{"formula": "MoTa2W3", "sg": "Amm2", "xc": "TM", "mean density of states in a window of roughly ±0.2 eV centred on E_F [states/eV per atom]": 0.446}
{"formula": "Al1 Ga2 Ta1", "sg": "I4/mmm", "xc": "DFT (PBEsol)", "incompressibility [GPa]": 139}
{"formula": "Cu1 Li1 Te1", "sg": "F-43m", "xc": "PET-OMat-S (machine-learned potential)", "cell volume per atom [Å^3/atom]": 20}
{"formula": "Br2 Cl2 Li2 Mg1", "sg": "Cmmm", "xc": "PET-MAD-S 1.6 (machine-learned potential)", "G_VRH [GPa]": 13.84, "isotropic Young's modulus in the Voigt–Reuss–Hill (VRH) scheme [GPa]": 35.15, "Poisson's ratio (Hill)": 0.270, "polycrystalline longitudinal sound velocity [km s⁻¹]": 3.846, "polycrystalline transverse sound velocity [km s⁻¹]": 2.159, "θ_D from the mean sound velocity [K]": 257.3}
{"formula": "cubic Laves phase SrPd2", "xc": "DFT (r2SCAN)", "mean density of states in a window of roughly ±0.2 eV centred on E_F [states/eV per atom]": 0.370, "isotropically averaged Drude plasma energy [eV]": 2.900, "product of resistivity and electron mean free path, averaged over directions [10⁻¹⁶ Ω m²]": 31.10}
{"formula": "As1 In4 N1 Sb2", "sg": "Pm", "xc": "SevenNet-l3i5 (machine-learned potential)", "G_VRH [GPa]": 16.46, "isotropic Young's modulus in the Voigt–Reuss–Hill (VRH) scheme [GPa]": 43.68, "highest Γ-point phonon frequency of the simulation cell [cm^-1]": 340.5, "mixing enthalpy with respect to Pmm2 In4NSb3 and Pmm2 In4NAs3 [meV per atom]": 0.418, "Poisson's ratio (Hill)": 0.327, "polycrystalline longitudinal sound velocity [km s⁻¹]": 3.340}
{"formula": "Al1 In2 N2 P1", "sg": "P3m1", "xc": "DFT (PBEsol)", "lowest zone-centre optic mode frequency (negative when imaginary) [cm^-1]": 32.55}
{"formula": "C2 N1 Nb1 Zr2", "sg": "P-3m1", "xc": "LDA (VWN)", "mean density of states in a window of roughly ±0.2 eV centred on E_F [states/eV per atom]": 0.255}
{"formula": "Mo1 Pt1 Rh2", "sg": "Cmmm", "xc": "DFT (r2SCAN)", "cell volume per atom [Å^3/atom]": 14}
{"formula": "B2NP", "sg": "P-4m2", "case": "-3% biaxial strain in the (110) plane", "xc": "DFT (r2SCAN)", "remark": "without LO-TO splitting", "top zone-centre optical mode [cm^-1]": 1030}
{"formula": "Au3 F5 H1 Li3", "sg": "Cm", "xc": "DFT (r2SCAN)", "cell volume per atom [Å^3/atom]": 12}
{"formula": "La1 Si3 Zn4", "sg": "P4/mmm", "xc": "LDA (VWN)", "mean density of states in a window of roughly ±0.2 eV centred on E_F [states/eV per atom]": 0.240}